aqueous [Hf(C3H2O4)(OH)4]²⁻, octahedral, singlet, ligand bound by 2 carboxyl O; ligand, in any protonation state: malonate / ωB97M-V/SMD//B3LYP-D4 with no outer waters / lowest Wiberg bond index (WBI) among the Hf–carboxyl O bonds 0.40 / max WBI(Hf–O_carboxyl) 0.42 / lowest Hf–OH Wiberg bond index 0.68 / largest Hf–hydroxide Wiberg bond order 0.77